DFT results

* ordered CdSe$_{0.5}$Te$_{0.5}$ [#187]: WC density of states within about 0.2 eV of the Fermi level 0.164 states/eV per atom, mean Fermi velocity 4.151 10⁵ m/s
* Ga$_3$AlN$_3$P [#156], +6.75% shear strain between [0001] and [1-100]: GGA-PBEsol density of states within about 0.2 eV of the Fermi level 0.059 states/eV per atom, energy relative to the unstrained cell 11.06 meV/atom, shear stress 3.893 GPa
* intermetallic RuRh$_2$CoAl$_4$ [#99], -2.25% biaxial strain in the (001) plane: r²SCAN density of states within about 0.2 eV of the Fermi level 0.254 states/eV per atom, energy relative to the unstrained cell 17.16 meV/atom, mean in-plane stress, positive in tension -9.858 GPa
* tungsten molybdenum oxide WMoO$_5$ [#38]: LDA density of states within about 0.2 eV of the Fermi level 0.278 states/eV per atom
* HfTiSiGe [#6]: LDA density of states within about 0.2 eV of the Fermi level 0.251 states/eV per atom
* hafnium vanadium nitride Hf$_2$VN$_3$ [#139], on the lattice of Hf2ZrN3: GGA-PBEsol (remark: doubtful) density of states within about 0.2 eV of the Fermi level 0.495 states/eV per atom
* gamma-MoC [P-6m2], at 10 GPa: r²SCAN density of states within about 0.2 eV of the Fermi level 0.189 states/eV per atom, mean Fermi velocity 6.034 10⁵ m/s, enthalpy relative to the NiAs type structure -189.5 meV/atom
* intermetallic MoFeAl$_6$ [#12]: GGA-PBE density of states within about 0.2 eV of the Fermi level 0.520 states/eV per atom
* intermetallic FeCoNi [#44], -2% uniaxial strain along [100]: GGA-PBEsol density of states within about 0.2 eV of the Fermi level 1.107 states/eV per atom, mean Fermi velocity 2.500 10⁵ m/s, spin polarisation near the Fermi level -61.20 %, largest spin moment on one atom 2.457 μB, energy relative to the unstrained cell 3.385 meV/atom, uniaxial stress, positive in tension -5.409 GPa
* lead titanium tantalum oxide Pb$_2$TiTaO$_6$ [#123]: vdW-DF-cx density of states within about 0.2 eV of the Fermi level 0.291 states/eV per atom
* B2 nickel titanium, at 7.5 GPa: GGA-PBE density of states within about 0.2 eV of the Fermi level 1.351 states/eV per atom, mean Fermi velocity 3.485 10⁵ m/s, enthalpy relative to the P-6m2 structure -266.6 meV/atom
* hexagonal Ni$_2$In [#194]: GGA-PBEsol (remark: doubtful) density of states within about 0.2 eV of the Fermi level 0.673 states/eV per atom
* antiperovskite Ti$_3$InC: RPBE density of states within about 0.2 eV of the Fermi level 0.663 states/eV per atom
* intermetallic CoIr$_2$ [#164]: GGA-PBE density of states within about 0.2 eV of the Fermi level 1.050 states/eV per atom, mean Fermi velocity 4.723 10⁵ m/s, spin polarisation near the Fermi level -14.82 %, largest spin moment on one atom 1.479 μB
* TaMoS$_2$Se$_2$ [#156], +2.25% shear strain between [1-100] and [11-20]: rev-vdW-DF2 density of states within about 0.2 eV of the Fermi level 0.432 states/eV per atom, energy relative to the unstrained cell 2.119 meV/atom, shear stress 1.460 GPa
* intermetallic Co$_5$Pd$_3$ [#187]: revPBE density of states within about 0.2 eV of the Fermi level 1.055 states/eV per atom, spin polarisation near the Fermi level -57.15 %, largest spin moment on one atom 1.923 μB
* ordered Sn$_{1.5}$Ge$_{0.5}$C [#119], +1% uniaxial strain along [110]: PBE+D3(BJ) (remark: doubtful) density of states within about 0.2 eV of the Fermi level 0.094 states/eV per atom
* intermetallic Ru$_2$PtNi [#156]: PW91 density of states within about 0.2 eV of the Fermi level 1.332 states/eV per atom, mean Fermi velocity 3.165 10⁵ m/s
* L10 NiFe [P4/mmm]: GGA-PBE density of states within about 0.2 eV of the Fermi level 0.615 states/eV per atom, mean Fermi velocity 4.612 10⁵ m/s, spin polarisation near the Fermi level -28.02 %, largest spin moment on one atom 2.531 μB; vs measured: Fe0.5Ni0.5 (alloy, Fm-3m): ordered moment = 2.54 μB (single crystal, for Fe, 300 K, disordered, neutron scattering)
* cobalt zinc telluride CoZnTe$_2$ [#164], -1.5% uniaxial strain along [11-20]: rSCAN density of states within about 0.2 eV of the Fermi level 0.711 states/eV per atom, mean Fermi velocity 4.217 10⁵ m/s
* intermetallic Ag$_5$AuIn$_2$ [#21], +1.6% uniaxial strain along [010], other dimensions held: GGA-PBE (remark: doubtful: the k-mesh, or the interpolation on it, may be too coarse) density of states within about 0.2 eV of the Fermi level 0.293 states/eV per atom
* indium copper oxide InCu$_3$O$_2$ [#166]: GGA-PBEsol density of states within about 0.2 eV of the Fermi level 0.089 states/eV per atom
* cesium potassium molybdenum fluoride CsKMoF$_6$ [#216]: r²SCAN density of states within about 0.2 eV of the Fermi level 0.822 states/eV per atom, spin polarisation near the Fermi level 100 %, largest spin moment on one atom 1.076 μB
* zirconium tantalum niobium nitride ZrTaNb$_2$N$_4$ [#187], +3% uniaxial strain along [0001], other dimensions held: r²SCAN density of states within about 0.2 eV of the Fermi level 0.225 states/eV per atom, energy relative to the unstrained cell 18.52 meV/atom, uniaxial stress, positive in tension 17.94 GPa
* ordered CdS$_{0.5}$Se$_{0.5}$ [#166], -0.8% biaxial strain in the (0001) plane: GGA-PBEsol (remark: doubtful: the average over energy may be far from the value at the Fermi level itself, and can even change the other way) density of states within about 0.2 eV of the Fermi level 0.130 states/eV per atom
* In$_2$AlNSb$_2$ [#156], at 2 GPa: GGA-PBEsol density of states within about 0.2 eV of the Fermi level 0.218 states/eV per atom
* Al$_3$NSb$_2$ [#156]: SCAN density of states within about 0.2 eV of the Fermi level 0.191 states/eV per atom
* CoPtB [Ima2]: r²SCAN density of states within about 0.2 eV of the Fermi level 0.832 states/eV per atom
* WC-type tantalum monocarbide [#187]: GGA-PBE density of states within about 0.2 eV of the Fermi level 0.839 states/eV per atom, mean Fermi velocity 3.635 10⁵ m/s, energy relative to the P-62m structure -82.01 meV/atom
* lanthanum nickel titanium oxide La$_2$NiTiO$_6$ [#123], at 6 GPa: GGA-PBEsol density of states within about 0.2 eV of the Fermi level 0.195 states/eV per atom, spin polarisation near the Fermi level 4.51 %
* Ti2V2WMo [C2/m]: r²SCAN density of states within about 0.2 eV of the Fermi level 1.157 states/eV per atom
* tantalum vanadium carbide Ta$_3$VC$_4$ [#221], on the lattice of Hf3VC4: GGA-PBEsol density of states within about 0.2 eV of the Fermi level 0.482 states/eV per atom, spin polarisation near the Fermi level 9.05 %, shear modulus (Hill average) 185.5 GPa, Young's modulus (Hill average) 437.0 GPa, elastic constant C12 79.67 GPa, elastic constant C44 165.8 GPa